[DFT-PBE] MgO in P42/mnm, neutral H interstitial, 32-atom cell, Mg-rich (remark: doubtful: it includes the strain energy of another functional's geometry): E_form = 2.59 eV
[PET-OMat-S (machine-learned potential)] Bi2PbTe4 in R3m, neutral Cu_i, 28-atom supercell, elemental reference states (remark: doubtful: it includes the strain energy of another functional's geometry): E_form = 0.45 eV
[DFT-PBE] Sc2SeTe2, neutral V_Te in a sheet, 35-atom supercell, elemental reference states (remark: doubtful): E_form = 2.25 eV
[DFT-PBEsol] Cu3SbSe4 in I-42m, neutral Cu-on-Sb antisite, 32-atom cell, from the pure elements: E_form = 0.40 eV
[WC] NbTaC in P3m1, neutral Nb_Ta, 27-atom supercell, elemental reference states (remark: doubtful: it includes the strain energy of another functional's geometry): E_form = 0.18 eV
[DFT-r2SCAN] RuB2 in Pmmn, neutral H interstitial, 24-atom cell, B-rich: E_form = 1.65 eV
[PBE+D3(BJ)] SnGeO4 in Cmmm, neutral V_O (next to 1 Ge and 2 Sn), 24-atom supercell, elemental reference states (remark: doubtful: it includes the strain energy of another functional's geometry): E_form = 3.38 eV
[DFT-PBE] RuTaN in P4/nmm, neutral Ru_Ta, 24-atom supercell, elemental reference states: E_form = 3.43 eV
[LAK] CaCl2 in Fm-3m, neutral Cl vacancy, 24-atom cell, Cl-rich (remark: doubtful: it includes the strain energy of another functional's geometry): E_form = 4.77 eV
[PET-OMAD-S (machine-learned potential)] CuAu-ordered GaInSb2, neutral Li_i, 32-atom supercell, elemental reference states: E_form = -0.74 eV
[DFT-PBEsol] rhombohedral barium titanate in R3m, neutral V_Ba, (0001) biaxial strain ε = -1.6%, 35-atom cell, relative to the pure elements (remark: doubtful: it includes the strain energy of another functional's geometry): E_form = 9.59 eV
[DFT-PBEsol] GaSc6Te2 in P-62m, neutral Te_Sc (12-fold site), 27-atom supercell, elemental reference states: E_form = 0.12 eV
[DFT (LDA)] Hg8S3Se3Te2 in P3m1, neutral Se_S (site 1 of 3), 48-atom supercell, elemental reference states: E_form = 0.06 eV
[DFT-PBEsol] BiInAg2Li4 in R3m, neutral Li_Ag (next to 1 Bi, 3 In and 10 Li), 32-atom supercell, elemental reference states: E_form = 0.04 eV
[SevenNet-0 (machine-learned potential)] Rh2CuSe4 in I41/amd, neutral V_Se, 28-atom supercell, elemental reference states: E_form = 1.29 eV
[DFT-PBE] Pd2LaGe2 in I4/mmm, neutral La_Pd, 25-atom supercell, elemental reference states: E_form = 1.52 eV
[DFT-PBE] nickeline (NiAs) in P63/mmc, neutral Ni-on-As antisite, 32-atom cell, Ni-rich: E_form = 0.62 eV
[MACE-MPA-0+D3(BJ) (machine-learned potential)] In8Se5S3 in Pm, neutral V_Se (site 1 of 5), 32-atom supercell, elemental reference states: E_form = 2.41 eV
[DFT (LDA)] Al3AsSb2 in Imm2, neutral Sb vacancy, 30-atom cell, from the pure elements: E_form = 3.35 eV
[DFT-PBE] Ta3VO8 in Cmmm, neutral Ta vacancy (site 2 of 2), 24-atom cell, from the pure elements: E_form = 2.90 eV
[DFT-PBEsol] Si2CGe in P63mc, neutral V_Si (3-fold site), 32-atom supercell, elemental reference states (remark: doubtful): E_form = -0.79 eV
[PET-OMat-S (machine-learned potential)] GeSiO4 in P21/c, neutral Ge_Si, 36-atom supercell, elemental reference states: E_form = 3.06 eV
[PBE+D3(BJ)] Sn2S3Se in P3m1, neutral V_Se, 24-atom supercell, elemental reference states: E_form = 1.42 eV
[DFT-PBEsol] rutile SnO2 in P42/mnm, neutral Sn vacancy, 24-atom cell, O-rich (remark: doubtful): E_form = 7.10 eV